Task: estimate the DFT-PBE result for Cd3B2Sn3C2 [No. 187] (+1.6% biaxial strain in (0001), no Poisson relaxation).
Answer: average of the two in-plane principal stresses (tension taken as positive) 3.066 GPa

Task: estimate the DFT-PBEsol result for Sn4Cu [No. 68] (+1.5% equibiaxial strain in (010)) (remark: doubtful: the k-mesh, or the interpolation on it, may be too coarse).
Answer: average of the two in-plane principal stresses (tension taken as positive) 1.284 GPa